Calculations on PbRuTeO6(11-20) (space group No. 149) (5.3 Å thick film) with r2SCAN (remark: doubtful: it includes the strain energy of another functional's geometry) yield a surface energy per unit area of 0.6 J/m^2.

With r2SCAN+SOC, we obtain for the (100) surface of IrPt (space group P4/nmm) (5.5 Å film) a surface energy per unit area of 2.2 J/m^2.

With r2SCAN+SOC, we obtain for the (001) surface of PtAu5Cu6 (space group Immm) (17.7 Å film) (remark: doubtful: it includes the strain energy of another functional's geometry) a surface energy per unit area of 1.4 J/m^2.

Calculations on LaNiAs2(100) (space group No. 129) (9.9 Å thick film) with r2SCAN yield a surface energy per unit area of 0.9 J/m^2.

With PBEsol, we obtain for Mg4La2PtPd(010) (space group No. 38) (4.3 Å thick film) a surface energy per unit area of 0.9 J/m^2.

Calculations on CaScCu2Ga2(11-20) (space group No. 164) (8.6 Å thick film) with r2SCAN yield a surface energy per unit area of 1.5 J/m^2.

Calculations on the (100) surface of CdZn2S3 (space group Imm2) (5.8 Å film) with PET-MAD-S 1.6 (machine-learned potential) yield a surface energy per unit area of 0.5 J/m^2.

With LDA, we obtain for NiCuAl3(11-20) (space group No. 160) (8.3 Å thick film) (remark: doubtful: it includes the strain energy of another functional's geometry) a surface energy per unit area of 1.5 J/m^2.

With r2SCAN+rVV10, we obtain for RuBiSb(010) (space group No. 14) (10.2 Å thick film) (remark: doubtful: it includes the strain energy of another functional's geometry) a surface energy per unit area of 1.3 J/m^2.

Calculations on IrCo3Ni2(11-20) (space group No. 156) (6.4 Å thick film) with LDA (remark: doubtful: it includes the strain energy of another functional's geometry) yield a surface energy per unit area of 3.3 J/m^2.

With PET-OMat-S (machine-learned potential), we obtain for Sc2Co2Zn(100) (space group No. 71) (5.9 Å thick film) a surface energy per unit area of 1.6 J/m^2.

With r2SCAN, we obtain for Zr6PdIn(100) (space group No. 139) (6.6 Å thick film) a surface energy per unit area of 1.6 J/m^2.

With PBEsol, we obtain for hexagonal YH3O3(0001) (space group No. 176) (5.2 Å thick film) a surface energy per unit area of 0.8 J/m^2.

With r2SCAN, we obtain for K2AgVS4(010) (space group No. 70) (16.1 Å thick film) a surface energy per unit area of 0.3 J/m^2.

With PBEsol, we obtain for Pt3PdNi4(110) (space group No. 99) (7.6 Å thick film) a surface energy per unit area of 2.3 J/m^2.

With PBEsol, we obtain for the (101) surface of Sr2SbBr (space group I41/amd) (11.6 Å film) a surface energy per unit area of 0.4 J/m^2.